Within PET-OMat-S (machine-learned potential), tetragonal AlEuGa3 (space group I4mm) is found to have a V/N of 21.1 Å³/atom.
InAlGa2O6 (space group R3) was studied in PBE, where its V/N equals 10.5 Å³/atom.